First-principles data

crystal	symmetry	theory	average hole effective mass [m_0]
wolframite-type MgWO4	P2/c	r²SCAN, averaged at 300 K	3.53
LiSbClF5	P1	r²SCAN+rVV10, averaged at 300 K	7.97
lithium metagallate	Pmc2_1	r²SCAN+rVV10, averaged at 300 K	2.76
lead magnesium fluoride (PbMgF6)	R-3	r²SCAN+rVV10, averaged at 300 K	7.01